Computed values

CrB-type SrSi (space group Cmcm), (001) surface, 16.2 Å film by PBE -> work function 2.76 eV
ScRu, (110)-oriented film, approximately 9 Å thick, with Hf on the outermost Sc sites by PBE -> work function 4.27 eV
FeNi6(100) (space group No. 12), 8.2 Å thick layer by PBE -> work function 4.71 eV
PdTa2Se5 (space group No. 63), two-dimensional structure, 2L by optB86b-vdW -> work function 5.20 eV
WN (space group P63mc), (10-10) surface, 9.9 Å film by r2SCAN -> work function 4.87 eV [measured: WN (phase not stated): work function 5 eV]
IrO2, (100) film, about 9 Å thick by r²SCAN+SOC -> work function 6.13 eV
α-AgF2, two-dimensional structure, 1L by r²SCAN+D3(BJ) -> work function 7.36 eV
Pb5S2Se3(100) (space group No. 139), 6.4 Å thick layer by PBE -> work function 4.23 eV
ZrTaC2 (space group R-3m), (11-20) surface, 4.8 Å film by PBEsol -> work function 3.82 eV
ullmannite-type PdSbS(001), 6.3 Å thick layer by PBE -> work function 4.78 eV
TiTaW2(010) (space group No. 35), 9.0 Å thick layer by r2SCAN -> work function 4.83 eV
PtNiSi2 (space group Pmc21), (010) surface, 5.8 Å film by r2SCAN -> work function 4.74 eV
SnGeHf2O6, Nb on the Hf site (NbHf) in a sheet, site fraction 1/6 by LAK (remark: doubtful) -> work function 4.00 eV
NbP2 (space group C2/m), (100) surface, 11.6 Å film by r2SCAN -> work function 3.71 eV
HfSnS2Se2 (space group No. 8), two-dimensional structure, 2L by LDA -> work function 6.07 eV
HfAl, (11-20)-oriented film, approximately 8 Å thick, with Lu on the outermost Al sites by r2SCAN -> work function 3.09 eV
hcp Pd(10-10), 7.1 Å thick layer by PBEsol -> work function 5.42 eV [measured: Pd (Fm-3m): work function 5.1 eV (approximate value, as contact metal)]
BaSi2(11-20) (space group No. 191), 8.2 Å thick layer by PW91 -> work function 3.17 eV
W2MoSi6(001) (space group No. 69), 20.4 Å thick layer by rev-vdW-DF2 -> work function 4.58 eV
WC-type MoP(11-20), 8.0 Å thick layer by PBEsol -> work function 4.59 eV
TiPdSi2(100) (space group No. 31), 3.9 Å thick layer by PBE -> work function 4.56 eV
L12 MnNi3(111), 6.1 Å thick layer by PBEsol -> work function 4.96 eV
Cu2NiSn(001) (space group No. 63), 6.5 Å thick layer by r2SCAN -> work function 4.60 eV
rock-salt YSb(001) (space group No. 225), 18.4 Å thick layer by r²SCAN+rVV10 -> work function 4.26 eV
tetragonal LaC2(110), 16.8 Å thick layer by LDA -> work function 2.77 eV
BeNi, (110) film, about 11 Å thick by PBE+SOC -> work function 5.10 eV
Co2GeSi (space group P21), (100) surface, 9.1 Å film by PBE -> work function 4.51 eV
Hf3TiC4(110) (space group No. 123), 11.4 Å thick layer by PBEsol -> work function 4.24 eV
HfTiS2Se2 (space group No. 6), two-dimensional structure, 1L by rev-vdW-DF2 -> work function 5.57 eV
WMoO5(010) (space group No. 38), 3.7 Å thick layer by PBEsol -> work function 4.80 eV
AuNiSb2(11-20) (space group No. 164), 8.4 Å thick layer by optB88-vdW -> work function 4.65 eV
RuCoGeSi (space group P21), (100) surface, 4.6 Å film by PBE -> work function 4.43 eV